Computed values

## H-terminated Si(100)-(2×1), one H per surface dimer atom, reaction Si-H* + PH2(tBu) → Si-PH(tBu)* + H2 (PH2(tBu) = (tert-butyl)phosphine), lateral cell area: 1.18 nm²
r²SCAN+rVV10 results
length of the new P-Si bond in the product: 2.28 Å